DFT results

At the r²SCAN+rVV10 level, interstitial P in Ge4Se3S (space group P-1) (an ordered alloy) shows a Bader charge on P for defect charge state q = +3 of 0.08 e, a Bader charge on P for defect charge state q = +2 of 0.09 e and a Bader charge on P for defect charge state q = -1 of -0.10 e.
According to r2SCAN, a P_i center in cubic La2O3 (space group Ia-3, No. 206) has a Bader charge on P for defect charge state q = +5 of 3.88 e, a Bader charge on P for defect charge state q = +3 of 2.31 e, a Bader charge on P for defect charge state q = +1 of 0.87 e, a Bader charge on P for defect charge state q = -1 of -0.50 e and a Bader charge on P for defect charge state q = -3 of -1.62 e.
At the r2SCAN level, P on O's site in ZrSiO4 (space group I41/amd) shows a Bader charge on P for defect charge state q = +7 of 3.90 e, a Bader charge on P for defect charge state q = +5 of 2.36 e, a Bader charge on P for defect charge state q = +3 of 0.89 e, a Bader charge on P for defect charge state q = +1 of -0.39 e, a Bader charge on P for defect charge state q = 0 of -1.09 e and a Bader charge on P for defect charge state q = -1 of -1.56 e.